- Al2PdPtLa (space group P4/nmm, tetragonal), V_Pt (q = 0) center, 30 atoms per supercell: DFT (PBEsol) electronic density of states near the Fermi level (within about 0.4 eV) 0.718 states/eV per atom
- Rh5Ti4Sc (space group P4/mmm, tetragonal): DFT (r2SCAN) electronic density of states near the Fermi level (within about 0.4 eV) 1.015 states/eV per atom